Computed values

According to SevenNet-0 (machine-learned potential), dialuminum trisulfide [I4_1md] has a ΔH_f of -1.05 eV/atom. When Al2S3 (P61) is measured, the formation enthalpy is -1.501 eV/atom (single crystal, 298 K).
At the DFT-r2SCAN level, Mn2CoPt2Ni11 [Pmmm] shows an electronic DOS in a window of about ±0.4 eV centered on the Fermi energy of 0.896 states/eV per atom, an electron spin polarization in an energy window around E_F of -61.53 % and a largest atomic spin magnetic moment of 3.737 Bohr magnetons.